{"formula": "Ag3CdIn4", "sg": "Amm2, orthorhombic", "xc": "r2SCAN+rVV10", "degree of current spin polarization (negative when minority-spin dominated) [%]": 0.00, "rms Fermi velocity [10⁵ m/s]": 11.13, "minimum plasma energy ħω_p over all directions [eV]": 5.79, "bulk resistivity times mean free path, ρ_0λ [10⁻¹⁶ Ω m²]": 12.0, "ρλ along the best axis [10⁻¹⁶ Ω m²]": 10.2, "resistivity scaling figure of merit ρ_0 × λ (worst axis) [10⁻¹⁶ Ω m²]": 16.1}
{"formula": "MoO2F", "sg": "P4/mmm, tetragonal", "xc": "r2SCAN+rVV10", "degree of current spin polarization (negative when minority-spin dominated) [%]": 0.00, "rms Fermi velocity [10⁵ m/s]": 8.17, "minimum plasma energy ħω_p over all directions [eV]": 0.22, "bulk resistivity times mean free path, ρ_0λ [10⁻¹⁶ Ω m²]": 20.0, "ρλ along the best axis [10⁻¹⁶ Ω m²]": 13.3, "ω_p (E ∥ a) [eV]": 5.49}
{"formula": "Ti4Mo3", "sg": "R-3", "xc": "r²SCAN", "degree of current spin polarization (negative when minority-spin dominated) [%]": 0.00, "minimum plasma energy ħω_p over all directions [eV]": 2.63, "plasma frequency maximized over polarization directions [eV]": 3.28, "bulk resistivity times mean free path, ρ_0λ [10⁻¹⁶ Ω m²]": 13.6, "ρλ along the best axis [10⁻¹⁶ Ω m²]": 12.5, "resistivity scaling figure of merit ρ_0 × λ (worst axis) [10⁻¹⁶ Ω m²]": 16.5}
{"formula": "Sr2AlGeO6", "sg": "Fm-3m", "xc": "r²SCAN", "degree of current spin polarization (negative when minority-spin dominated) [%]": -76, "minimum plasma energy ħω_p over all directions [eV]": 2.32, "plasma frequency maximized over polarization directions [eV]": 2.32, "bulk resistivity times mean free path, ρ_0λ [10⁻¹⁶ Ω m²]": 23.6, "ρλ along the best axis [10⁻¹⁶ Ω m²]": 23.6, "resistivity scaling figure of merit ρ_0 × λ (worst axis) [10⁻¹⁶ Ω m²]": 23.6}
{"formula": "Sc3TeSe", "sg": "P21/m, monoclinic", "xc": "r²SCAN", "degree of current spin polarization (negative when minority-spin dominated) [%]": 0.00, "minimum plasma energy ħω_p over all directions [eV]": 1.60, "plasma frequency maximized over polarization directions [eV]": 2.32, "bulk resistivity times mean free path, ρ_0λ [10⁻¹⁶ Ω m²]": 36.1, "ρλ along the best axis [10⁻¹⁶ Ω m²]": 28.2, "resistivity scaling figure of merit ρ_0 × λ (worst axis) [10⁻¹⁶ Ω m²]": 56.6}
{"formula": "PtAu4", "sg": "R-3m, rhombohedral", "xc": "r²SCAN", "degree of current spin polarization (negative when minority-spin dominated) [%]": 0.00, "minimum plasma energy ħω_p over all directions [eV]": 6.79, "plasma frequency maximized over polarization directions [eV]": 7.65, "bulk resistivity times mean free path, ρ_0λ [10⁻¹⁶ Ω m²]": 9.3, "ρλ along the best axis [10⁻¹⁶ Ω m²]": 8.4, "resistivity scaling figure of merit ρ_0 × λ (worst axis) [10⁻¹⁶ Ω m²]": 12.0}
{"formula": "PaCuGe", "sg": "P63/mmc", "xc": "r²SCAN", "degree of current spin polarization (negative when minority-spin dominated) [%]": 0.00, "minimum plasma energy ħω_p over all directions [eV]": 1.24, "plasma frequency maximized over polarization directions [eV]": 1.49, "bulk resistivity times mean free path, ρ_0λ [10⁻¹⁶ Ω m²]": 53.1, "ρλ along the best axis [10⁻¹⁶ Ω m²]": 42.3, "resistivity scaling figure of merit ρ_0 × λ (worst axis) [10⁻¹⁶ Ω m²]": 60.8}
{"formula": "HfAlB4", "sg": "P6/mmm", "xc": "r²SCAN", "degree of current spin polarization (negative when minority-spin dominated) [%]": 0.00, "minimum plasma energy ħω_p over all directions [eV]": 5.72, "plasma frequency maximized over polarization directions [eV]": 5.89, "bulk resistivity times mean free path, ρ_0λ [10⁻¹⁶ Ω m²]": 12.3, "ρλ along the best axis [10⁻¹⁶ Ω m²]": 12.0, "resistivity scaling figure of merit ρ_0 × λ (worst axis) [10⁻¹⁶ Ω m²]": 13.0}
{"formula": "Pd5SnGe2", "sg": "I4/mcm, tetragonal", "xc": "r²SCAN", "degree of current spin polarization (negative when minority-spin dominated) [%]": 0.00, "minimum plasma energy ħω_p over all directions [eV]": 3.72, "plasma frequency maximized over polarization directions [eV]": 4.88, "bulk resistivity times mean free path, ρ_0λ [10⁻¹⁶ Ω m²]": 18.6, "ρλ along the best axis [10⁻¹⁶ Ω m²]": 13.7, "resistivity scaling figure of merit ρ_0 × λ (worst axis) [10⁻¹⁶ Ω m²]": 22.8}
{"formula": "Sc3ZrN3", "sg": "I-43m", "xc": "r²SCAN", "degree of current spin polarization (negative when minority-spin dominated) [%]": 0.00, "minimum plasma energy ħω_p over all directions [eV]": 1.97, "plasma frequency maximized over polarization directions [eV]": 1.97, "bulk resistivity times mean free path, ρ_0λ [10⁻¹⁶ Ω m²]": 33.6, "ρλ along the best axis [10⁻¹⁶ Ω m²]": 33.6, "resistivity scaling figure of merit ρ_0 × λ (worst axis) [10⁻¹⁶ Ω m²]": 33.6}
{"formula": "ScHf", "sg": "P4/nmm, tetragonal", "xc": "r2SCAN+D4", "degree of current spin polarization (negative when minority-spin dominated) [%]": 0.00, "rms Fermi velocity [10⁵ m/s]": 2.67, "ω_p (E ∥ a) [eV]": 3.25, "ω_p (E ∥ b) [eV]": 3.25, "Drude plasma frequency for E ∥ c [eV]": 1.84, "minimum plasma energy ħω_p over all directions [eV]": 1.84}